Calculated properties

Task: estimate the DFT-PBE result for the alpha-PbF₂(001) surface (Pnma) (film thickness 15.7 Å).
Answer: electron affinity χ 2.12 eV

Q: What does BLYP give for the zinc-blende SiGe(110) surface (F4̄3m) (7.9 Å slab, dangling bonds saturated with H)?
A: The E_vac − E_VBM is 4.50 eV.

Q: What does DFT-PBEsol give for neutral Hg on the Cd site (site 4 of 4) in monoclinic cadmium mercury sulfide Cd₄HgS₅ (Cm) (30-atom host supercell)?
A: The theoretical max. energy gap near E_F is 0.300 eV and the theoretical HOMO-LUMO gap is 0.300 eV.

Q: What does PW91 give for the orthorhombic TiNiSi(010) surface (Pnma) (film thickness 3.7 Å) (remark: doubtful: it includes the strain energy of another functional's geometry)?
A: The surface energy per unit area is 2.36 J m-2.

Task: estimate the PET-OMAD-S (machine-learned potential) result for trigonal Ge2 Se2 Sn1 Te1 (P3m1).
Answer: enthalpy of formation -0.25 eV atom⁻¹

Task: estimate the DFT-r2SCAN result for orthorhombic magnesium zinc oxide MgZnO₂ (Cmmm).
Answer: average volume per atom 12.3 Å^3/atom

Q: What does RPBE give for a two-dimensional crystal of monoclinic titanium tin sulfide TiSnS₄ (P2/m) (1-layer-thick film) (remark: doubtful: it includes the strain energy of another functional's geometry)?
A: The enthalpy of formation is -0.77 eV atom⁻¹.

Task: estimate the RPBE result for a (11-20) film of AgAl3 (about 10 Å thick, with Hg for the outermost Ag).
Answer: work function Φ 3.80 eV

Task: estimate the PET-OMat-S (machine-learned potential) result for tetragonal magnesium rhodium nickel carbide MgRhNi₂C (P4/mmm).
Answer: Γ-point frequency of the computational cell's topmost phonon branch 727.3 cm-1

Task: estimate the PW91 result for Cd substituting for Sn (3-fold site) in Sn4As3 (R-3m) (1 in 16) (remark: doubtful: the average over energy may be far from the value at the Fermi level itself, and can even change the other way).
Answer: DOS near E_F (about ±0.4 eV) 0.367 states/eV per atom

Task: estimate the PBE+D3(BJ) result for a two-dimensional crystal of rhombohedral Ga1 Sb1 Te3 (R3m) (1-layer-thick film).
Answer: mean nearest-neighbour distance 2.888 Å, thickness between the outermost atoms 7.040 Å and lattice parameter along the a axis 4.104 Å

Q: What does optB88-vdW give for the (001) surface of HfTiO4 (C2/m) (6.5 Å film) (remark: doubtful: it includes the strain energy of another functional's geometry)?
A: The surface energy per unit area is 1.38 J m-2.